{"compound": "kyanite (Al2SiO5)", "system": "hydrogen in an interstitial position", "method": "r²SCAN, against HSE06's band edges", "donor transition level below the conduction band minimum [eV]": 2.81, "acceptor level position above Ev [eV]": 4.89, "depth of the defect's deepest level from the nearer band edge [eV]": 2.81, "H⁺ interstitial formation energy at the top of the valence band (chemical potential from H2 gas) [eV]": -2.05}
{"compound": "Ga38As33", "space_group": "P31m", "system": "(10-10) surface", "method": "RPBE", "remark": "on the Ga6As5 side of (10−10), next to As and Ga", "RPBE energy of H2 fragments coadsorbed on neighboring sites [eV]": -0.31}
{"compound": "V19S36", "space_group": "P1", "method": "HSE06", "calculated energy gap [eV]": 0.50}
{"compound": "AlInRh2", "space_group": "Fm-3m", "system": "(110)-oriented surface", "method": "r2SCAN", "r²SCAN adsorption energy E_ads of molecularly adsorbed H2 [eV]": -0.60}